First-principles data

Ti₂Si₃C₅ (P3m1, No. 156) (uniaxially strained by +0.5% along [0001]) was studied in DFT (LDA), where its hole eff. mass (directional harmonic avg.) equals 0.785 m0, its ΔE vs. the undeformed cell equals 0.283 meV atom⁻¹ and its uniaxial tensile stress (negative in compression) equals 1.647 GPa.

VMo₂CrN₄ (P-3m1, No. 164) was studied in MACE-MPA-0 (machine-learned potential), where its VRH shear modulus G equals 180.5 GPa, its isotropic Young's modulus in the Voigt–Reuss–Hill (VRH) scheme equals 469.8 GPa, its elastic tensor component C11 equals 593.2 GPa, its elastic tensor component C12 equals 259.1 GPa, its elastic tensor component C13 equals 280.0 GPa and its elastic tensor component C33 equals 752.3 GPa.

AlP (R-3m) was studied in DFT (PBE), where its volume equals 21.4 Å³ per atom.

TiNbO₄ (Pca2₁, No. 29) was studied in DFT (PBE), where its magnetic moment per atom equals 0.12 μB per atom.

Ge₂Au₂Te₅ (P-3m1, No. 164) (constrained to the Ge₂Sc₂Te₅ lattice) was studied in DFT (r2SCAN), where its density of states within about 0.2 eV of the Fermi energy equals 0.569 states/eV per atom.

Within DFT (PBE), KNaFe4As4 (Cmmm) (no spin) is found to have a volume of 18.9 Å³ per atom.

Within DFT (PBE), a 2D slab of Sn₂Ge₂P₂IBr (isotropic in-plane strain of -1.5%) is found to have a hole eff. mass (directional harmonic avg.) of 0.343 m0.

Cu₃Mn (Pmmm, No. 47) was studied in MACE-MPA-0 (machine-learned potential) (remark: not the ground state), where its E_form equals 0.07 eV atom⁻¹.

Ti3AlC2 (P63/mmc) (-0.5% biaxial strain in the (0001) plane) was studied in DFT (PBEsol), where its lattice strain perpendicular to the (0001) planes equals 0.240 %.

NbMoSe₄ (Cm, No. 8) (+1.5% strain along [100], no Poisson relaxation) was studied in r2SCAN+D3(BJ), where its average nearest-neighbor distance equals 2.547 angstrom, its distance from niobium to the closest atom in its first coordination shell equals 2.570 angstrom and its d_max from Nb to its first coordination shell equals 2.595 angstrom.

MgHg2ZnO4 (Pmmm) was studied in DFT (r2SCAN), where its volume equals 12.5 Å³ per atom.

Na₂CuSi₂O₆ (P2₁/c, No. 14) was studied in DFT (PBE), where its mass density equals 2.928 g/cm^3, its average nearest-neighbor distance equals 1.779 angstrom, its unit-cell parameter a equals 5.781 angstrom, its b-axis length equals 9.907 angstrom, its c equals 5.423 angstrom and its lattice parameter β (conventional cell) equals 107.1 °.

SiC (P63/mmc) was studied in GFN1-xTB (tight binding), where its energy relative to the P3m1 phase equals 850.1 meV atom⁻¹.

HfNb₂TiO₈ (Cmm2, No. 35) (biaxial ε∥ = +4.5%, (010) plane) was studied in DFT (PBEsol), where its spin polarization near the Fermi level equals 62.26 %, its largest single-site spin moment (m_max) equals 0.763 Bohr magnetons, its ΔE vs. the undeformed cell equals 66.97 meV atom⁻¹ and its half-trace of the in-plane stress tensor (compression negative) equals 17.43 GPa.

Within DFT (LDA), zinc-blende InP (F-43m) (-4.5% biaxial strain in the (001) plane, other dimensions held) is found to have a softest optical mode frequency at q = 0 (negative if unstable) of 341.4 1/cm.

Within DFT (PBE), MgZn2S2Te (Imm2) is found to have an isotropic aggregate VS of 2.378 km s⁻¹ and a θD^el of 274.1 K.